First-principles data

Zr2CoZn3 (R-3m) by DFT-r2SCAN => bare intraband plasma frequency ħω_p 3.84 eV, minimum unscreened plasma energy over polarizations 3.60 eV, position of the lowest plasmon resonance 15.10 eV, quasi-static Q_LSPR (−ε1/ε2) at 633 nm 0.31, solar absorptance of an opaque sample 41 %, visible light transmittance of a 10 nm film 27 %
Ti6GeSi2 (P-62m) by DFT-r2SCAN => mean Bader atomic volume of titanium 12.1 Å^3, mean Bader atomic volume of germanium 22.9 Å^3, mean Bader atomic volume of silicon 23.8 Å^3